{"formula": "NiₓCu₁₋ₓWO₄ (x = 0.625)", "sg": "P2/c", "case": "random-alloy phase", "xc": "r²SCAN+U", "average Ni–O bond length [Å]": 2.07, "average Cu–O bond length [Å]": 2.08}
{"formula": "θ-Al2O3", "sg": "C2/m", "case": "Mg on Al's site next to a vacancy of Al", "xc": "HSE", "remark": "Mg_Al–v_Al(+2) can rearrange into a lower defect; the host may rearrange around Mg_Al–v_Al(+2); Mg_Al–v_Al can rearrange into a lower defect; shallow levels aren't counted", "q_max (most positive stable charge) [e]": 2}
{"formula": "(100)-oriented Cu₆Fe₂SnS₈ surface", "sg": "P4̄m2", "case": "CuSnS₂-terminated, with Cu₂S₂ beneath, from the bulk band edges", "xc": "HSE", "valence band maximum below the vacuum level [eV]": 5.66}
{"formula": "(011)-oriented lead(II) titanate surface", "sg": "P2₁/m", "case": "Pb-terminated, with O beneath", "xc": "r²SCAN", "Δz of surface Pb (positive away from the slab center) [Å]": -0.06}
{"formula": "(001)-oriented Cu₂InGaTe₄ surface", "sg": "I4̄2m", "case": "terminated by half a layer of Cu, with 2 Te beneath", "xc": "r²SCAN+rVV10", "Δz of surface Cu (positive away from the slab center) [Å]": -1.25}
{"formula": "black dioptase (CuSiO3)", "sg": "R-3", "case": "(11-20) surface, ending in 2 O over Si", "xc": "r²SCAN", "local magnetic moment of the topmost Cu atoms [μ_B]": 0.20}
{"formula": "chalcopyrite zinc tin diphosphide", "sg": "I4̄2d", "case": "Sn_Zn defect", "xc": "r²SCAN with HSE06 band edges", "trap level Et − Ev (2+/+) [eV]": 1.38, "trap depth Ec − Et (2+/+) [eV]": 0.29, "trap level Et − Ev (+/0) [eV]": 1.44, "donor ionization energy (+/0) [eV]": 0.23}
{"formula": "(101̄1)-oriented AgMn₃Cr₈S₁₆ surface", "sg": "R3m", "case": "terminated by 2 S (out of 3 S), with S and Ag beneath", "xc": "r²SCAN", "work function [eV]": 5.61}